Simulation summary

orthorhombic MoWO6 [Amm2], (001) in-plane biaxial strain of +0.8% / DFT (r2SCAN) (remark: doubtful) / hole effective mass m_h* harmonically averaged over directions 1.620 m_e
SrBaTi2O6 [P4/mmm] / DFT (PBE) (remark: doubtful: it includes the strain energy of another functional's geometry) / E_form -3.23 eV per atom